Calculated properties

1. iron chromium sulfide [C2/m], (20-1) facet: r2SCAN (remark: on (20−1), C next to Cr, H to S) r2SCAN activation energy for dissociation of adsorbed CH₄ 1.67 eV, energy barrier for dissociating gaseous CH₄ on the surface (r²SCAN) 1.56 eV, r2SCAN dissociative adsorption energy of CH₄ (adjacent fragments) 1.15 eV, r2SCAN transition-state energy for CH₄ dissociation 1.56 eV
2. B₆ErHoOs [Pbam]: LDA ρ 10.75 g cm⁻³, energy relative to competing phases -7 meV per atom, D(EF) 0.08 per eV per atom
3. ordered AgInTe₀.₀₆₂₅SeS₀.₉₃₇₅ [P2]: HSEsol calculated E_gap 1.10 eV
4. Ni₄Pd₄W₃ [Immm]: r2SCAN net magnetic moment μ 0.00 μB per atom
5. Ca₆HfO₃₂Sc₁₅Th₂ [Pm], (101) facet: r2SCAN surface energy σ 1.14 J/m²
6. ZrTi5O12 [Cm]: r2SCAN ρ 4.05 g cm⁻³, energy relative to competing phases 27 meV per atom, cohesive energy (E_coh) 6.88 eV atom⁻¹
7. CsIr₃Pd₆Te₁₈ [P-31m]: r2SCAN+rVV10 formation energy from the elements -0.38 eV atom⁻¹
8. CsO₈V₄ [Cm]: r2SCAN net magnetic moment μ 0.38 μB per atom
9. F₈OV₂ [C2/c]: r2SCAN+U+rVV10 compression modulus 26 GPa
10. Ta2FeCo3Al2 [Pn-3m]: r2SCAN highest magnetic moment on any atom 1.21 μB, saturation magnetic polarisation Js 0.34 T, spin polarization ratio at the Fermi energy (absolute value) 96 %, energetic preference for ferromagnetism over the lowest-lying alternative ordering -11 meV per magnetic atom
11. actinium triiodide [P6₃/m], (12-30) facet: r2SCAN+rVV10 surface energy σ 0.20 J/m²
12. Heusler MnPbRh₂, (211) facet: r2SCAN workfunction 4.18 eV
13. AsCoTa [Pnma]: r2SCAN formation energy from the elements -0.37 eV atom⁻¹
14. NaSc(CO3)2 [R-3], (0001) surface: r2SCAN (remark: may be polar) surface energy σ 1.19 J/m²
15. Al₃As₉Be₃Dy₄ [P-3m1]: r2SCAN (remark: 4f moments left out) net magnetic moment μ 0.00 μB per atom
16. Rb₂SnTe₅ [I4/mcm]: a fit to the RPA's screening (on r2SCAN's bands) inverse screening radius 1.10 Å⁻¹